Computed values

According to transition-state theory on HSE06-D3(BJ)//r²SCAN+rVV10, the reaction [C5H9O2]* + MoO2Cl2 → Cl* + [C5H9O2]MoO2Cl at a full inhibitor layer of pivalic acid (bound by tBuCOOH + OH* → C5H9O2* + H2O; 2.8 per nm²), less one molecule per cell, on a-SiO₂ with an OH site density of 4.1 sites/nm² (1.45 nm² cell, gas at 10 Pa) (remark: not checked against measurements; one patch of a glass that a learned potential made; the slab has a lower form; with estimated vibrations) has a log10(net TOF / s⁻¹) at 250 °C, without competing reactions of -11.1, a log10(net TOF / s⁻¹) at 400 °C, without competing reactions of -8.9 and a log10(net TOF / s⁻¹) at 550 °C, without competing reactions of -7.4.

At the transition-state theory on r²SCAN+rVV10 level, the reaction Mo(PhEt)2 → Mo(PhEt)* + PhEt (Mo(PhEt)2 = bis(ethylbenzene)molybdenum) on amorphous Al2O3 with 7.2 OH per nm² (2.22 nm² cell, gas at 10 Pa) (remark: this method missed its lab check on sticking probabilities; a lower path may exist; one patch of a glass that a learned potential made; other bonds change too; the saddle may be that of another motion; the slab has a lower form; with estimated vibrations) shows a log10(net TOF / s⁻¹) at 150 °C, without competing reactions of -15.5, a log10(net TOF / s⁻¹) at 250 °C, without competing reactions of -12.9, a log10(net TOF / s⁻¹) at 350 °C, without competing reactions of -11.2 and a log10(net TOF / s⁻¹) at 450 °C, without competing reactions of -10.0.

At the transition-state theory on optB88-vdW//r²SCAN+rVV10 level, the reaction OH* + H2 → H* + H2O on Cu₂O(100) with 5.6×10¹⁴ cm⁻² bridging OH (copper native oxide model) (1.43 nm² cell, gas at 10 Pa) (remark: r2SCAN+rVV10 missed its lab check on barriers) shows a log10(net TOF / s⁻¹) at 150 °C, without competing reactions of -9.5, a log10(net TOF / s⁻¹) at 250 °C, without competing reactions of -7.1, a log10(net TOF / s⁻¹) at 350 °C, without competing reactions of -5.4 and a log10(net TOF / s⁻¹) at 450 °C, without competing reactions of -4.2.

According to transition-state theory on HSE06-D3(BJ)//r²SCAN+rVV10, the reaction N-H* + AsH3 → N-AsH2* + H2 on a-Si₃N₄ with 4.3 NH₂/nm² and 4.3 NH/nm² (1.16 nm² cell, gas at 10 Pa) (remark: r2SCAN+rVV10 missed its lab check on sticking probabilities; its edge-sharing tetrahedra may be unusually reactive; one patch of a glass that a learned potential made; the saddle covers only part of the step; the slab has a lower form) has a log10(net TOF / s⁻¹) at 150 °C, without competing reactions of -21.8, a log10(net TOF / s⁻¹) at 250 °C, without competing reactions of -17.6, a log10(net TOF / s⁻¹) at 350 °C, without competing reactions of -14.7 and a log10(net TOF / s⁻¹) at 450 °C, without competing reactions of -12.6.

According to transition-state theory on ωB97M-V//r²SCAN+rVV10, the reaction Zr(NMe2)4 → Zr(NMe2)3* + NMe2* (Zr(NMe2)4 = tetrakis(dimethylamido)zirconium) at a full inhibitor layer of (dimethylamino)trimethylsilane (bound by SiMe3(NMe2) + H* → SiC3H9* + C2H7N; 3.0 per nm²) on hydroxylated (1̄11) surface of monoclinic ZrO₂, with 4.5 bridging OH groups per nm² (1.33 nm² cell, gas at 10 Pa) (remark: not checked against measurements; a higher saddle may lie on the way; from a constrained structure, not a true saddle; other bonds change too; with estimated vibrations) has a log10(net TOF / s⁻¹) at 150 °C, without competing reactions of -38.6, a log10(net TOF / s⁻¹) at 250 °C, without competing reactions of -32.8 and a log10(net TOF / s⁻¹) at 350 °C, without competing reactions of -28.9.

According to transition-state theory on rev-vdW-DF2//r²SCAN+rVV10, the reaction O-H* + MoO2Cl2 → O-MoOCl2(OH)* on a-TiO₂ with an OH site density of 4.1 sites/nm² (1.46 nm² cell, gas at 10 Pa) (remark: this method missed its lab check on sticking probabilities; a lower path may exist; one patch of a glass that a learned potential made; the product can fall back, so it assumes a further step that takes 1 s; with estimated vibrations) has a log10(net TOF / s⁻¹) at 150 °C, without competing reactions of -3.1, a log10(net TOF / s⁻¹) at 250 °C, without competing reactions of -4.8, a log10(net TOF / s⁻¹) at 350 °C, without competing reactions of -6.3 and a log10(net TOF / s⁻¹) at 450 °C, without competing reactions of -7.3.

At the transition-state theory on rev-vdW-DF2//r²SCAN+rVV10 level, the reaction Hf(NMe2)4 → HfC8H24N4(H)* (in which the surface's O-H bond parts, with what it took from the surface in brackets; Hf(NMe2)4 = tetrakis(dimethylamido)hafnium) at a full inhibitor layer of 2,2,6,6-tetramethyl-3,5-heptanedione (enol) (bound by Hthd + OH* → C11H19O2* + H2O; 1.7 per nm²) on a-HfO₂ with an OH site density of 6.7 sites/nm² (1.19 nm² cell, gas at 10 Pa) (remark: not checked against measurements; one patch of a glass that a learned potential made; the product can fall back, so it assumes a further step that takes 1 s; with estimated vibrations) shows a log10(net TOF / s⁻¹) at 150 °C, without competing reactions of -20.1, a log10(net TOF / s⁻¹) at 250 °C, without competing reactions of -19.1 and a log10(net TOF / s⁻¹) at 350 °C, without competing reactions of -19.4.

According to transition-state theory on rev-vdW-DF2//r²SCAN+rVV10, the reaction Mo(CO)6 → Mo(CO)5* + CO* at a full inhibitor layer of 2,2,6,6-tetramethyl-3,5-heptanedione (enol) (bound by Hthd → C11H19O2* + ½ H2; 1.3 per nm²), less one molecule per cell, on clean W(110) (1.48 nm² cell, gas at 10 Pa) (remark: not checked against measurements; an upper limit; with estimated vibrations) has a log10(net TOF / s⁻¹) at 150 °C, without competing reactions of 4.2, a log10(net TOF / s⁻¹) at 250 °C, without competing reactions of 4.2 and a log10(net TOF / s⁻¹) at 350 °C, without competing reactions of 4.1.

According to transition-state theory on HSE06-D3(BJ)//r²SCAN+rVV10, the reaction O-H* + Hf(NMe2)4 → O-Hf(NMe2)3* + HNMe2 (Hf(NMe2)4 = tetrakis(dimethylamido)hafnium) at a full inhibitor layer of butanethiol (bound by BuSH + OH* → C4H9S* + H2O; 5.2 per nm²) on a-InGaZnO₄ with an OH site density of 6.9 sites/nm² (1.16 nm² cell, gas at 10 Pa) (remark: not checked against measurements; from a constrained structure, not a true saddle; one patch of a glass that a learned potential made; the final products' energy is unknown; the slab has a lower form; with estimated vibrations) has a log10(net TOF / s⁻¹) at 150 °C, without competing reactions of -61.1, a log10(net TOF / s⁻¹) at 250 °C, without competing reactions of -50.5 and a log10(net TOF / s⁻¹) at 350 °C, without competing reactions of -43.3.

At the transition-state theory on HSE06-D3(BJ)//r²SCAN+rVV10 level, the reaction Si-H* + HfCp2Cl2 → Si-Cl* + HfH(C5H5)2Cl (HfCp2Cl2 = dichlorobis(cyclopentadienyl)hafnium) on Si(100)-(2×1) with two H per dimer, one on each dimer atom (1.18 nm² cell, gas at 10 Pa) (remark: r2SCAN+rVV10 missed its lab check on sticking probabilities) shows a log10(net TOF / s⁻¹) at 150 °C, without competing reactions of -8.9, a log10(net TOF / s⁻¹) at 250 °C, without competing reactions of -7.5, a log10(net TOF / s⁻¹) at 350 °C, without competing reactions of -6.5 and a log10(net TOF / s⁻¹) at 450 °C, without competing reactions of -5.8.

According to transition-state theory on rev-vdW-DF2//r²SCAN+rVV10, the reaction Mo(cht)(CO)3 → Mo(cht)(CO)2* + CO* (Mo(cht)(CO)3 = tricarbonyl(cycloheptatriene)molybdenum) at a full inhibitor layer of butanethiol (bound by BuSH → C4H9S* + ½ H2; 5.6 per nm²) on bare TiN(100) (1.78 nm² cell, gas at 10 Pa) (remark: not checked against measurements; from a constrained structure, not a true saddle; its electronic state is in doubt; the final products' energy is unknown; the reference layer relaxed to a lower form; with estimated vibrations) has a log10(net TOF / s⁻¹) at 150 °C, without competing reactions of -86.5, a log10(net TOF / s⁻¹) at 250 °C, without competing reactions of -70.6 and a log10(net TOF / s⁻¹) at 350 °C, without competing reactions of -59.8.

At the transition-state theory on rev-vdW-DF2//r²SCAN+rVV10 level, the reaction C5H13O2Si* + H2 → C5H14O2Si + H* at a full inhibitor layer of trimethoxy(propyl)silane (bound by Si(nPr)(OMe)3 + H* → SiC5H13O2* + CH4O; 1.6 per nm²) on amorphous Ta2O5 with 4.7 OH per nm² (1.27 nm² cell, gas at 10 Pa) (remark: r2SCAN+rVV10 missed its lab check on layers' densities and losses; one patch of a glass that a learned potential made; the loss may only thin the layer; the slab has a lower form) shows a log10(net TOF / s⁻¹) at 150 °C, without competing reactions of -24.4, a log10(net TOF / s⁻¹) at 250 °C, without competing reactions of -19.2, a log10(net TOF / s⁻¹) at 350 °C, without competing reactions of -15.7 and a log10(net TOF / s⁻¹) at 450 °C, without competing reactions of -13.2.

At the transition-state theory on rev-vdW-DF2//r²SCAN+rVV10 level, the reaction [C2H3O2]* + Hf(NEtMe)4 → NEtMe* + [C2H3O2]Hf(NEtMe)3* (Hf(NEtMe)4 = tetrakis(ethylmethylamido)hafnium) at a full inhibitor layer of acetic acid (bound by AcOH → C2H3O2* + ½ H2; 7.6 per nm²), less one molecule per cell, on clean Ru(0001) (1.57 nm² cell, gas at 10 Pa) (remark: not checked against measurements; from a constrained structure, not a true saddle; the final products' energy is unknown; with estimated vibrations) shows a log10(net TOF / s⁻¹) at 150 °C, without competing reactions of -37.6, a log10(net TOF / s⁻¹) at 250 °C, without competing reactions of -31.8 and a log10(net TOF / s⁻¹) at 350 °C, without competing reactions of -27.8.

At the transition-state theory on r²SCAN+rVV10 level, the reaction MoO2Cl2 → MoO2Cl* + Cl* at a full inhibitor layer of butyl(dimethylamino)dimethylsilane (bound by SiMe2(nBu)(NMe2) → SiC8H20N* + ½ H2; 2.0 per nm²) on bare Mo(110) (1.54 nm² cell, gas at 10 Pa) (remark: not checked against measurements; an upper limit; the adsorbed precursor is ionized, so this holds only at about one per cell; the inhibitors move aside, over an unknown barrier; with estimated vibrations) shows a log10(net TOF / s⁻¹) at 250 °C, without competing reactions of 4.2, a log10(net TOF / s⁻¹) at 400 °C, without competing reactions of 4.2 and a log10(net TOF / s⁻¹) at 550 °C, without competing reactions of 4.1.

According to transition-state theory on rev-vdW-DF2//r²SCAN+rVV10, the reaction AlMe3 → AlMe2* + Me* (AlMe3 = trimethylaluminium) at a full inhibitor layer of acetic acid (bound by AcOH → C2H3O2* + ½ H2; 6.7 per nm²), less one molecule per cell, on clean Cu(111) (1.48 nm² cell, gas at 10 Pa) (remark: not checked against measurements; from a constrained structure, not a true saddle; the inhibitors move aside, over an unknown barrier; the true top may be higher; with estimated vibrations) has a log10(net TOF / s⁻¹) at 150 °C, without competing reactions of 0.1, a log10(net TOF / s⁻¹) at 250 °C, without competing reactions of 0.0 and a log10(net TOF / s⁻¹) at 350 °C, without competing reactions of 0.0.